{"formula": "CsBaHgBi", "sg": "F-43m, no. 216", "xc": "HSE06", "calculated direct gap E_g,dir [eV]": 1.363, "orientationally averaged effective hole mass (harmonic average) [mₑ]": 0.379}